a single Sb adatom on graphene
functional: r2SCAN+rVV10
remark: this method missed its lab check on barriers; a barrier under about 0.01 eV isn't resolved
adatom migration barrier for hopping in the most favourable direction: 0.000 eV